First-principles data

## amorphous InGaZnO4 (a-InGaZnO4), Zn atom (bonded to 4 O; 2.36 Å from the defect) at interstitial H (charge -1; as a hydroxyl; nearest metals Zn at 2.4 Å, Ga at 2.4 Å, Zn at 2.7 Å, In at 3.1 Å and In at 3.3 Å)
r2SCAN results
remark: not checked against measurements; a learned potential made the glass; metals trap two of the electrons, and in HSE06 such forms are almost never as stable as charge +1; includes a lasting rearrangement of the glass; without the cell's charged background, about 0.2 eV higher per unit of positive charge; with the core hole its sign may differ
initial-state contribution to the Zn 1s binding energy shift from the average over Zn atoms in the defect-free film: 0.02 eV
initial-state contribution to the Zn 1s binding energy shift, referenced to the same atom with no defect present: 0.01 eV